First-principles data

TiNb4WC4 (P-1), neutral niobium monovacancy (site 2 of 2), 30 atoms per supercell, pure elements as reference by PBEsol → defect formation enthalpy ΔH_f 4.30 eV
BiSbTe2Se, neutral selenium-on-antimony antisite (next to 1 Se and 5 Te) in a sheet, 20 atoms per supercell, pure elements as reference by PBEsol → defect formation enthalpy ΔH_f 1.12 eV
PtPd14Bi (Amm2), neutral palladium monovacancy (site 5 of 7), 32 atoms per supercell, pure elements as reference by r2SCAN → defect formation enthalpy ΔH_f 1.34 eV
YCu3Al2 (P6/mmm), neutral copper-on-aluminum antisite, 36 atoms per supercell, pure elements as reference by r2SCAN → defect formation enthalpy ΔH_f 0.72 eV
Sc3NiGa3Si2 (P31m), neutral scandium monovacancy, 27 atoms per supercell, pure elements as reference by PBEsol → defect formation enthalpy ΔH_f 2.83 eV
CuPt-ordered Ga2PAs (R3m), neutral Li interstitial, 28-atom cell, from the pure elements by rSCAN (remark: doubtful: it includes the strain energy of another functional's geometry) → defect formation enthalpy ΔH_f 0.76 eV
In4AsSb3 (P-1), neutral indium-on-antimony antisite (site 2 of 2), 32 atoms per supercell, pure elements as reference by SevenNet-l3i5 (machine-learned potential) (remark: doubtful) → defect formation enthalpy ΔH_f -0.39 eV
Ti6PtGe2 (P-62m), neutral Ti vacancy (13-fold site), 27-atom cell, from the pure elements by r2SCAN+SOC (remark: doubtful: it includes the strain energy of another functional's geometry) → defect formation enthalpy ΔH_f 3.11 eV
Sn3Br2I4 (P-3m1), neutral interstitial lithium, 36 atoms per supercell, pure elements as reference by MACE-MPA-0 (machine-learned potential) (remark: doubtful: it includes the strain energy of another functional's geometry) → defect formation enthalpy ΔH_f -1.22 eV
Sn3Ge7Si2 (Cm), neutral germanium monovacancy (site 5 of 7), 36 atoms per supercell, pure elements as reference by PBEsol → defect formation enthalpy ΔH_f 1.80 eV
Cu7Zn (Fm-3m), neutral copper monovacancy (next to 10 Cu and 2 Zn), Cu-rich environment, 32 atoms per supercell by HSE06 (remark: doubtful: it includes the strain energy of another functional's geometry) → defect formation enthalpy ΔH_f 0.86 eV
CrI3 (chromium triiodide) (P-31m), neutral interstitial hydrogen, Cr-rich environment, 24 atoms per supercell by MS1 (remark: doubtful: it includes the strain energy of another functional's geometry) → defect formation enthalpy ΔH_f 1.69 eV
YPt2Zn (P4/mmm), neutral zinc-on-yttrium antisite, 32 atoms per supercell, pure elements as reference by PBEsol → defect formation enthalpy ΔH_f 2.01 eV
CdSn3Se4 (R-3m), neutral Cd-on-Sn antisite (site 2 of 2), 32-atom cell, from the pure elements by PET-MAD-S 1.6 (machine-learned potential) → defect formation enthalpy ΔH_f -0.39 eV
La2CoPdC (P4/mmm), neutral lanthanum monovacancy, 30 atoms per supercell, pure elements as reference by HSE06 (remark: doubtful: it includes the strain energy of another functional's geometry) → defect formation enthalpy ΔH_f 2.87 eV
H6Cu3ZnO6Cl2 (P-3m1), neutral O vacancy, 36-atom cell, from the pure elements by vdW-DF2 (remark: doubtful: it includes the strain energy of another functional's geometry) → defect formation enthalpy ΔH_f 2.87 eV
Ba2ScP2 (C2/c), neutral Ba vacancy, 30-atom cell, from the pure elements by PET-OMAD-S (machine-learned potential) → defect formation enthalpy ΔH_f 0.55 eV
MnFe2Rh9 (P4/mmm), neutral rhodium monovacancy (site 1 of 4), 48 atoms per supercell, pure elements as reference by GAM (remark: not the ground state; doubtful: it includes the strain energy of another functional's geometry) → defect formation enthalpy ΔH_f 2.33 eV
SrNiCu2 (R3m), neutral nickel monovacancy, 32 atoms per supercell, pure elements as reference by HSE06 (remark: doubtful: it includes the strain energy of another functional's geometry) → defect formation enthalpy ΔH_f 0.30 eV
BaSn4Sb2 (R-3m), neutral Sn vacancy (10-fold site), 28-atom cell, from the pure elements by HSE06 (remark: doubtful: it includes the strain energy of another functional's geometry) → defect formation enthalpy ΔH_f -0.52 eV
TiTa2NbCo8 (Pmm2), neutral titanium-on-tantalum antisite (next to 12 Co, 2 Ta and 2 Ti), 24 atoms per supercell, pure elements as reference by r2SCAN+rVV10 (remark: doubtful: it includes the strain energy of another functional's geometry) → defect formation enthalpy ΔH_f -0.36 eV
CaMg5Se6 (C2/m), neutral Mg vacancy (site 3 of 3), 36-atom cell, from the pure elements by PBEsol → defect formation enthalpy ΔH_f 4.52 eV
Mg5Rh6Bi (C2/m), neutral magnesium monovacancy (site 2 of 3), 36 atoms per supercell, pure elements as reference by r2SCAN → defect formation enthalpy ΔH_f 3.83 eV
InGa2Al5P8 (Pm), neutral P vacancy (site 6 of 8), 32-atom cell, from the pure elements by MACE-MPA-0 (machine-learned potential) → defect formation enthalpy ΔH_f 3.59 eV
Ni7Ag2 (P-31m), neutral Ni vacancy (next to 6 Ag and 6 Ni), 27-atom cell, Ni-rich by rVV10 (remark: doubtful: it includes the strain energy of another functional's geometry) → defect formation enthalpy ΔH_f 0.13 eV
In6AlP5Sb2 (P1), neutral phosphorus self-interstitial, 28 atoms per supercell, pure elements as reference by HSE06 (remark: doubtful: it includes the strain energy of another functional's geometry) → defect formation enthalpy ΔH_f 2.48 eV
Sn3Ge2Si3 (P3m1), neutral Ge vacancy (next to 4 Si), 32-atom cell, from the pure elements by LDA (remark: doubtful: it includes the strain energy of another functional's geometry) → defect formation enthalpy ΔH_f 1.63 eV
ZrTiSn (P31m), neutral titanium monovacancy, 27 atoms per supercell, pure elements as reference by optB88-vdW (remark: doubtful: it includes the strain energy of another functional's geometry) → defect formation enthalpy ΔH_f 1.39 eV
Ga2AlP2As (Pmm2), neutral gallium monovacancy (site 4 of 4), 24 atoms per supercell, pure elements as reference by HSE06 (remark: doubtful: it includes the strain energy of another functional's geometry) → defect formation enthalpy ΔH_f 5.34 eV
InGa5TeSe5, neutral gallium monovacancy (site 4 of 5) in a sheet, 36 atoms per supercell, pure elements as reference by r2SCAN → defect formation enthalpy ΔH_f 3.21 eV
Na5H4F (R-3m), neutral interstitial lithium, 40 atoms per supercell, pure elements as reference by PBEsol → defect formation enthalpy ΔH_f 2.08 eV
Ag2CuVTe4 (P-42m), neutral copper monovacancy, 32 atoms per supercell, pure elements as reference by r2SCAN+SOC (remark: doubtful: it includes the strain energy of another functional's geometry) → defect formation enthalpy ΔH_f 0.74 eV